Calculated properties

## Mg2Si2PSbAs2 (C2), -3% biaxial strain in the (001) plane
r²SCAN results
frequency of the lowest Γ-point optical mode (negative values denote imaginary frequencies): 73.77 cm^-1

## tetragonal Sr2AgAl (P4/mmm, tetragonal)
HSE results
calculated energy gap: 0.00 eV

## tetragonal LaSc2Ga2 (I4/mmm, tetragonal)
r²SCAN results
average DOS within approximately ±0.2 eV of the Fermi level: 0.701 states/eV per atom

## CuAgZnSiSTe3 (P1), +0.8% biaxial strain in the (001) plane
PBEsol0 results
calculated minimum direct band gap: 1.669 eV

## tetragonal Ti2MoPd (P4/mmm, tetragonal)
N12 results
average DOS within approximately ±0.2 eV of the Fermi level: 0.691 states/eV per atom
average Fermi velocity: 3.120 10⁵ m/s
direction-averaged Drude plasma frequency: 4.116 eV
unscreened plasma energy in the basal plane: 4.275 eV
free-carrier plasma energy in the c direction: 3.776 eV
bulk resistivity × MFP, directional mean: 12.51 10⁻¹⁶ Ω m²

## orthorhombic Be4Te3Se (Amm2, orthorhombic), +3% biaxial strain in the (010) plane
mBJ results
calculated minimum direct band gap: 2.280 eV

## hexagonal Ir2PbGe (P-6m2, hexagonal)
AM05 results
volume: 18.3 Å³/atom

## monoclinic ZnCd3SSeTe2 (Cm, monoclinic)
HSE results
calculated energy gap: 1.41 eV